Calculations on Be+Ti co-substituted GaN in the zinc blende structure (cation site fractions: Be 16.7%, Ti 16.7%) (stress-free, one quasi-random Ga32Be8Ti8N48 cell) with LDA (remark: not checked against measurements) yield a cell parameter a of 4.388 angstrom.
Calculations on the recoil ejection of Ru from the surface of pristine (110) facet of RuAl (kick along the outward normal to the Ru atom, which has 4 Ru-Ru and 6 Ru-Al bonds to the surface and is outermost, 1.00 nm² cell at 0 K, one trajectory after a recoil of 7.863 eV) with r2SCAN molecular dynamics yield a potential energy change ΔV at 14.7 fs along the trajectory of 0.79 eV, a potential energy change ΔV at 27.36 fs along the trajectory of 1.86 eV, a potential energy change ΔV at 44.26 fs along the trajectory of 3.23 eV, a potential energy change ΔV at 63.91 fs along the trajectory of 4.49 eV, a potential energy change ΔV at 83 fs along the trajectory of 5.53 eV and a potential energy change ΔV at 114.17 fs along the trajectory of 6.52 eV.
Calculations on an ordered monolayer of the alcohol C4H10O (R-OH → RO* + H*, R = butyl, H* on a surface anion) on bare rutile SnO2(110) (3.11 molecules per nm², 2 per cell) with BEEF-vdW on rev-vdW-DF2 geometries (remark: this kind of calculation missed its lab check; sensitive to the slab's thickness; such changes were mostly too negative) yield a coating-induced vacuum level shift without band bending of -1.21 eV.
With r²SCAN, we obtain for an O atom (bonded to 1 In and 3 Zn; 3.31 Å from the defect) at an O vacancy holding one H (charge +1; as H on metal; the missing O was bonded to 1 In and 3 Zn; nearest metals Zn at 1.8 Å, In at 2.1 Å, Zn at 2.5 Å, Zn at 2.6 Å and Zn at 2.9 Å) in amorphous In-Zn oxide (In:Zn = 1:3) (remark: such values missed their lab check; a learned potential made the glass) a ¹⁷O C_Q of -0.88 MHz and a η (EFG) of 0.52.
Calculations on gaseous SiH3(OPh) (name: (phenoxy)silane) with G0W0@ωB97X-D3(BJ)//ωB97X-D3(BJ) yield a binding energy of occupied level 7, counted from the highest, with levels of like energy grouped of 12.9 eV, a binding energy of occupied level 8, counted from the highest, with levels of like energy grouped of 13.4 eV, a binding energy of occupied level 9, counted from the highest, with levels of like energy grouped of 14.7 eV, a binding energy of occupied level 10, counted from the highest, with levels of like energy grouped of 14.7 eV, a binding energy of occupied level 11, counted from the highest, with levels of like energy grouped of 15.2 eV and a binding energy of occupied level 12, counted from the highest, with levels of like energy grouped of 16.0 eV.
With rev-vdW-DF2//r2SCAN+rVV10, we obtain for the etch step *RhF3 + *F → RhF4(g) (the Rh is an adatom, and takes F from the terrace) on Rh(111) with 1.0 F per nm² on its terrace (0.99 nm² cell) (remark: not checked against measurements; a higher saddle may lie on the way; its electronic state is in doubt; r2SCAN+rVV10's magnetism here may be an artefact; the open-shell product is less sure) a max_(i<j) (Ej − Ei) along the reaction path, including desorption of 3.75 eV.
Calculations on Nᵢ migration in cubic intermetallic Ni₃Al (#221) (at the highest saddle for diffusion in three dimensions, N next to 3 Ni and 1 Al) with r²SCAN (remark: run without spin, though r2SCAN would give the crystal moments) yield a vibrational quantum of N for the lower of two modes orthogonal to the reaction coordinate (rigid host) of 74 meV and an upper local-mode energy ħω_⊥ of nitrogen transverse to the path (frozen host) of 99 meV.
With r²SCAN, we obtain for a Zn atom (bonded to 4 O; 3.83 Å from the defect) at interstitial H (charge +1; as a hydroxyl; nearest metals Ga at 2.5 Å, In at 2.6 Å, In at 2.6 Å, In at 2.9 Å and In at 3.1 Å) in non-crystalline In–Ga–Zn oxide with [In]:[Ga]:[Zn] = 5:1:3 (remark: not checked against measurements; a learned potential made the glass; without the cell's charged background, about 0.2 eV higher per unit of positive charge; with the core hole its sign may differ) a Zn 1s BE shift (initial state only) vs. mean Zn BE of the defect-free film of 0.47 eV and a Zn 1s BE shift (initial state only, same atom, defective minus pristine) of 0.00 eV.
Calculations on HF-induced splitting of SiF₃-OSiH₃ (SiO₂ model cluster) at its Si–O bond under aqueous conditions (6 further explicit waters, etchant at 1 mol/L, associative path) with r2SCAN-D4/SMD//B3LYP-D4 (remark: this method missed its lab check; in ωB97M-V/SMD it lies below a neighboring minimum, so is no barrier from that side) yield a Gibbs free energy change at 25 °C from the isolated reactants to the third transition state (transfer of hydrogen) of -15.0 kJ/mol.
Calculations on N on O's site next to N on O's site in Si2N2O (Cmc21) (charge +1, spin 1/2, about Cs symmetry, nucleus: N with 1 N at 1.37 Å and 2 Si at 1.84 Å, part of the defect, 1.37 Å from the atom with the most spin) with HSE yield an isotropic part of the nitrogen-14 hyperfine tensor of 17.8 MHz, an axial part b of the ¹⁴N hyperfine interaction (A∥ = a_iso + 2b) of 21.4 MHz, a quadrupolar coupling constant CQ for nitrogen-14 of 3.76 MHz, a quadrupole asymmetry parameter of 0.11, a N↑ − N↓ in the atom's Voronoi cell of 0.401 electrons and an atomic s spin population ρs (PAW sphere) of 0.011 electrons.
Calculations on an O vacancy with added H near the interface of amorphous ZrO2 on amorphous Al2O3 (5.4 Å into the amorphous ZrO2 from interface 1) with HSE (remark: one site in one model; a metastable level; the passivant doesn't stay bonded at the defect; this method missed its lab check) yield a thermodynamic transition level ε(+2/+1) relative to the valence band maximum of amorphous ZrO₂ of 2.21 eV.
Calculations on N-site F neighboring Ga-site In in GaN (gallium nitride) (charge +1, spin 1/2, about Cs symmetry, nucleus: F with 3 Ga at 2.06 to 2.10 Å, part of the defect, 2.56 Å from the atom with the most spin) with r2SCAN on HSE06 geometries (remark: this charge is never the stable one; in a test radical the isotropic part was over 25% off the all-electron value) yield an isotropic ¹⁹F hyperfine coupling constant of 1478 MHz and a ¹⁹F dipolar hyperfine coupling T (A∥ = A_iso + 2T) of 108 MHz.
With r2SCAN ΔSCF on r2SCAN+rVV10 geometries, we obtain for a surface Ti atom (bonded to 5 N, and to N of the adsorbate; 0.1 Å below the adsorbate-free surface's top heavy atom; one of 2 alike) beside the adsorbed product of the step Zr(NEtMe)4 → Zr(NEtMe)3* + NEtMe* on clean TiN(100) slab (coverage 0.86 per nm²) (remark: its lab check passed, but had no case like this; the product may have lower forms) a Ti 2p3/2 core-level shift with respect to the substrate line of -0.05 eV, an initial-state Ti 2p3/2 chemical shift referenced to the substrate signal of -0.05 eV and a final-state contribution to the Ti 2p3/2 core-level shift relative to the substrate peak of 0.00 eV.
With r²SCAN, we obtain for an isolated [21̄1̄0] wire in vacuum, 1.03 nm in diameter, of hexagonal Ti (#194) (14 atoms per repeat) a fraction of bulk bonds broken in the ideal cut (bond cutoff 3.45 Å) of 25 % and an undercoordinated atom fraction (as cut, before relaxation) of 71 %.
Calculations on an O atom (bonded to 3 Ga; 3.92 Å from the defect) at an O vacancy holding one H (charge -1; as H on metal; the missing O was bonded to 3 Ga and 1 Zn; nearest metals Ga at 1.6 Å, Ga at 1.7 Å, Ga at 2.3 Å, Zn at 2.6 Å and Ga at 3.4 Å) in amorphous ternary oxide containing gallium and zinc in a mole ratio of 5 to 1 with HSE06 on r2SCAN geometries (remark: such values missed their lab check; a learned potential made the glass; metals trap two of the electrons) yield a ¹⁷O C_Q of 5.17 MHz.
Calculations on the Ga_Si substitutional defect near the SiO₂/Al₀.₂₅Ga₀.₇₅N interface, polar-face model (5.8 Å into the amorphous SiO2 from interface 2, the N face, (000-1), of Al0.25Ga0.75N against SiO2, at a site bonded to 4 O) with HSE (remark: one site in one model) yield a spin-only total magnetic moment of the supercell, charge state +1 of 0.00 μ_B, a closest-neighbor bond length of the Ga atom, to O, charge state +1 of 1.741 angstrom and an IAO charge of the Ga atom, charge state +1 of 1.32 e.
With r²SCAN, we obtain for Ir interstitial in a-CaMgSi₂O₆ (charge 0, mean over cells) (remark: a learned potential made the glass) a Bader charge of Ir at the highest-energy point of the migration path of -0.20 e, a total magnetic moment at the transition state of migration of 1 μ_B, a closest-atom distance from Ir in the transition-state configuration for migration of 2.00 angstrom and an E_strain(TS) of the amorphous host, migration of 2.88 eV.
With PBEsol on HSE06 geometries, we obtain for Ti-site Ru in rutile TiO₂ (#136) (charge +2, spin 1, about C2 symmetry, nucleus: O with 1 Ru at 1.93 Å and 2 Ti at 1.98 to 2.03 Å, 1.93 Å from the atom with the most spin, mean of 2 alike) a ¹⁷O isotropic hyperfine coupling constant of -2.09 MHz, a ¹⁷O dipolar hyperfine coupling T (A∥ = a_iso + 2T) of -6.30 MHz, a ¹⁷O NQCC of -3.25 MHz and a N↑ − N↓ in the atom's Voronoi cell of 0.156 electrons.
With transition-state theory on r2SCAN+rVV10, we obtain for the reaction Ta-O + CH3OH → Ta-OCH3 + H-O of one molecule with one Ta-O bond in amorphous Ta2O5 (at one 1.97 Å bond picked for a low transition state and for a low product, with the attacked Ta bonded to 6 O, and the leaving O to 2 Ta at an angle of 171° to the bond) (remark: not checked against measurements; a learned potential made the glass; other bonds change too; the attacked bond doesn't fully break; no tunnelling or back reaction) a log10 of the pre-exponential factor in s⁻¹ at 25 °C, including the zero-point contribution of 15.2, a log10 of the pre-exponential factor in s⁻¹ at 400 °C, including the zero-point contribution of 14.1 and a log10 of the pre-exponential factor in s⁻¹ at 900 °C, including the zero-point contribution of 13.8.
Calculations on a hydroxyl's H at interstitial H (charge -1; with two electrons trapped on metals) in non-crystalline In–Ga–Zn oxide with [In]:[Ga]:[Zn] = 1:2:1 with r²SCAN (remark: such values missed their lab check, which had only other elements; a learned potential made the glass; some sites may ionize in a larger cell; most sites include a lasting rearrangement of the glass; most sites are probably less stable than at charge +1) yield a mean abs(C_Q) for ²H over 33 sites of 0.252 MHz, a ²H C_Q magnitude (min. of 33 sites) of 0.151 MHz, a max abs(C_Q) for ²H over 33 sites of 0.302 MHz, a variability (1 SD) in the magnitude of the ²H QCC (C_Q) across 33 sites of 0.046 MHz, a mean magnitude of the nuclear quadrupole coupling constant C_Q of ²H over the 4 sites whose O is bonded to 2 Ga of 0.277 MHz and a mean magnitude of the ²H quadrupolar coupling constant C_Q over the 5 sites whose O is bonded to 1 Ga and 1 Zn of 0.265 MHz.
Calculations on the gas-phase abstraction TaH3Cp2 + O → TaH2Cp2 + OH with ωB97X-D3(BJ) yield a Hirshfeld atomic charge of tantalum in product 1 of 0.26 e, a d(O–H) of the new bond in the second product of 0.98 angstrom, a Mayer bond order of the second product's new oxygen–hydrogen bond of 0.99 and a Hirshfeld atomic charge of O in the second reaction product of -0.17 e.
Calculations on Pd on Mg's site in Mg3CdTe4 (P-43m) (an ordered alloy) with r2SCAN+rVV10 yield a palladium Bader net charge at a total defect charge of -1 of -0.08 e and a palladium Bader net charge at a total defect charge of -2 of -0.30 e.
With DD-RSH-CAM, we obtain for interstitial Cr in rhombohedral Bi₃SbTe₆ (#166) (an ordered alloy) a Cr–Te nearest-neighbour bond length for charge +2 of 2.85 angstrom and a Cr–Te nearest-neighbour bond length for charge +1 of 2.89 angstrom.
Calculations on the band of the umbrella of CH3 bonded to Al (the higher in wavenumber of 2 such; 4 modes per cell) at the reacting site after the step O-SiMe3* + Al2Me6 → O-Al2Me5* + SiMe4 (earlier: SiMe3(NMe2) binds at O-H and loses NMe2 as HNMe2) on hydroxylated α-Al2O3(0001), with 15.3 bridging OH per nm² (1.4 nm² cell) with GGA-PBEsol (remark: not checked against measurements; the product may have lower forms; rough, from few k-points) yield an infrared intensity per cell, sum of the two in-plane polarizations of 84 km/mol.